DFT results

O vacancy with added F near the GeO₂/Ge(001) interface, 0.4 Å into the a-GeO₂ from interface 1; HISS (remark: one site in one model; shallow levels aren't counted); most stable defect charge state with the Fermi energy at the top of the germanium valence band: 1 e; stable charge state at the Ge CBM: -1 e